Calculated properties

DFT-r2SCAN gives Au3SnP7 in P21/m a ΔE(VB1–VB2) of 0.11 eV.
r²SCAN+rVV10 predicts that Ra₂TeS in No. 166 has a ΔE(VB1–VB2) of 0.00 eV.
r²SCAN+rVV10 gives NaSr₂Cd₂Sb₃ in No. 62 a ΔE(VB1–VB2) of 0.00 eV.
r²SCAN+rVV10 predicts that RbK2CdCl5 in Immm has a ΔE(VB1–VB2) of 0.11 eV.
DFT-r2SCAN gives PmF₃ in No. 139 a ΔE(VB1–VB2) of 0.32 eV.
r²SCAN+rVV10 gives LaPtSb in No. 216 a ΔE(VB1–VB2) of 0.00 eV.
r²SCAN+rVV10 predicts that C6H4N2Se in P21/c has a ΔE(VB1–VB2) of 0.00 eV.
DFT-r2SCAN gives Dy₃CuGeSe₇ in No. 173 a ΔE(VB1–VB2) of 0.00 eV.
r²SCAN+rVV10 predicts that Pd₃P₂S₈ in No. 164 has a ΔE(VB1–VB2) of 0.00 eV.
r²SCAN+rVV10 gives Ba₂SeS₆ in No. 2 a ΔE(VB1–VB2) of 0.28 eV.
DFT-r2SCAN predicts that Cs₃CaSn₂F₉ in No. 164 has a ΔE(VB1–VB2) of 2.14 eV.
DFT-r2SCAN predicts that KVO₂(SO₄)·3H₂O in No. 4 has a ΔE(VB1–VB2) of 0.00 eV.